| compound | symmetry | system | theory | mean density of states in a window of roughly ±0.4 eV centred on E$_F$ [states/eV per atom] |
|---|---|---|---|---|
| A15 Mo$_3$Ga | Pm$\bar{3}$n | Ga-site Al, 1 of 8 replaced | DFT-PBE | 0.459 |